Simulation summary

Task: estimate the GGA-PBEsol result for wurtzite Al0.67Sc0.33N with Zn on 8.33% of the cation sites and O on 8.33% of the anion sites (stress-free, one quasi-random Al28Sc16Zn4N44O4 cell) (remark: the same calculation in r2SCAN+rVV10 missed its lab check).
Answer: kt² 27.9 %

Task: estimate the r²SCAN result for lithium- and titanium-codoped wurtzite AlN, with 4.17% and 8.33% of cation sites occupied, respectively (cell and ions relaxed to zero stress, single Al₄₂Ti₄Li₂N₄₈ SQS cell) (remark: the same calculation in r2SCAN+rVV10 missed its lab check).
Answer: kt² 7.6 %

Task: estimate the r2SCAN+rVV10 result for GaN (wurtzite), Y content 33.3% of cation sites ((0001) film, -3% biaxial strain, one Ga₃₂Y₁₆N₄₈ SQS) (remark: not checked against measurements).
Answer: kt² 3.1 %

Q: What does r²SCAN give for wurtzite BeO (stress-free) (remark: not checked against measurements)?
A: The kt² is 0.2 %.

Task: estimate the r²SCAN result for wurtzite GaN with La on 16.7% of the cation sites ((0001) film at 0% biaxial strain, one quasi-random Ga40La8N48 cell) (remark: not checked against measurements).
Answer: kt² 1.9 %

Q: What does HSE give for w-GaN with 6.25% Si and 2.08% compensating vacancies on the cation sublattice (cell and ions relaxed to zero stress, single Ga₄₄Si₃N₄₈ SQS cell) (remark: not checked against measurements)?
A: The kt² is 1.7 %.

Q: What does LDA give for wurtzite GaN alloyed with Be at 2.08% of the metal sites and O at 2.08% of the non-metal sites (cell and ions relaxed to zero stress, single Ga₄₇BeN₄₇O SQS cell) (remark: not checked against measurements)?
A: The kt² is 1.8 %.

Task: estimate the LDA result for hexagonal wurtzite Zn₀.₆₇Mg₀.₃₃O with 4.17% anion-site S doping (cell and ions relaxed to zero stress, single Zn₃₂Mg₁₆O₄₆S₂ SQS cell) (remark: not checked against measurements).
Answer: kt² 12.1 %

Task: estimate the GGA-PBEsol result for zinc- and tin-codoped wurtzite AlN, with 4.17% and 4.17% of cation sites occupied, respectively (cell and ions relaxed to zero stress, single Al₄₄Zn₂Sn₂N₄₈ SQS cell) (remark: the same calculation in r2SCAN+rVV10 missed its lab check).
Answer: kt² 7.2 %

Q: What does LDA give for hexagonal wurtzite GaN having Mg on 18.8% of its cation sites and compensating vacancies on 6.25% of its N sites (cell and ions relaxed to zero stress, single Ga₃₉Mg₉N₄₅ SQS cell) (remark: not checked against measurements)?
A: The kt² is 3.1 %.

Task: estimate the r²SCAN result for wurtzite Al0.75Sc0.25N with Si on 12.5% of the cation sites and compensating vacancies on 4.17% of the cation sites (stress-free, one quasi-random Al28Sc12Si6N48 cell) (remark: the same calculation in r2SCAN+rVV10 missed its lab check).
Answer: kt² 14.1 %

Task: estimate the GGA-PBEsol result for calcium- and tin-codoped wurtzite AlN, with 16.7% and 16.7% of cation sites occupied, respectively (cell and ions relaxed to zero stress, single Al₃₂Ca₈Sn₈N₄₈ SQS cell) (remark: the same calculation in r2SCAN+rVV10 missed its lab check).
Answer: kt² 7.2 %